Simulation summary

Crystal & Space group & System & Theory & Remark & Surface energy [J/m²] & observed \\
\hline
Ru2Si2Y & I4/mmm, No. 139 & (100) surface, 4.1 Å film & DFT (PBE) & doubtful: it includes the strain energy of another functional's geometry & 2.17 & - \\
C3HfTa2 & Cmcm, No. 63 & (001) surface, 4.5 Å film & DFT (PBEsol) & - & 2.03 & - \\
Hg2Te3Zn & Imm2, No. 44 & (010) surface, 20.0 Å film & PET-OMat-S (machine-learned potential) & - & 0.11 & - \\
Ba2P & R-3m, No. 166 & (10-11) surface, 7.8 Å film & DFT (PBEsol) & - & 0.39 & - \\
Heusler Ag2LiSn & - & (110) surface, 9.3 Å film & optB86b-vdW & doubtful: it includes the strain energy of another functional's geometry & 0.79 & - \\
half-Heusler CoSbTa & - & (110) surface, 10.5 Å film & PET-OMat-S (machine-learned potential) & - & 0.90 & - \\
O2Ti & Pnma, No. 62 & (001) surface, 4.5 Å film & SCAN & doubtful: it includes the strain energy of another functional's geometry & 0.86 & O2Ti (rutile, P42/mnm): mean surface energy 2.2 J/m² (surface enthalpy) \\
ordered CdS0.6Se0.4 & R-3m, No. 166 & (11-20) surface, 5.9 Å film & r²SCAN+D4 & doubtful: it includes the strain energy of another functional's geometry & 0.93 & - \\
GaAlBi2 & P3m1 & (11-20) surface, 8.9 Å film & DFT (PBEsol) & - & 0.37 & - \\
Mg2SnSiN4 & I-4 & (100) surface, 7.1 Å film & PET-MAD-S 1.6 (machine-learned potential) & - & 3.14 & - \\
LaAlO3 & I4/mcm & (100) surface, 10.8 Å film & DFT (PBE) & - & 1.17 & - \\
CoN & F-43m, No. 216 & (110) surface, 6.0 Å film & DFT (PBE) & - & 1.25 & - \\